BaCu4Se3 [Cmcm]; optPBE-vdW; average DOS within approximately ±0.4 eV of the Fermi level 0.068 states/eV per atom
Zr2CrHf2Mn [Cmcm], using the Zr2CrTi2Mn cell parameters; WC; average DOS within approximately ±0.4 eV of the Fermi level 1.006 states/eV per atom
PtPdSb4 [P4/mmm]; DFT-r2SCAN; average DOS within approximately ±0.4 eV of the Fermi level 0.309 states/eV per atom
NiPtAg4Cu10 [Pm], uniaxially strained by +3% along [001]; DFT-HSE06; average DOS within approximately ±0.4 eV of the Fermi level 0.261 states/eV per atom